| formula | symmetry | system | method | strain normal to the (0001) plane [%] |
|---|---|---|---|---|
| Ta2W2Se5Te3 | P3m1 | +4.5% biaxial strain in the (0001) plane | rev-vdW-DF2 | -2.033 |
| trigonal CuGe2SnO5 | P3m1 | (0001) biaxial strain, ε = +1% | rev-vdW-DF2 | -1.376 |
| trigonal ordered Mg0.5Zn0.5O | P3m1 | (0001) biaxial strain, ε = +1% | GGA-PBE | -1.063 |
| trigonal ordered MoSe0.5Te1.5 | P3m1 | (0001) biaxial strain, ε = +0.75% | rev-vdW-DF2 | -0.370 |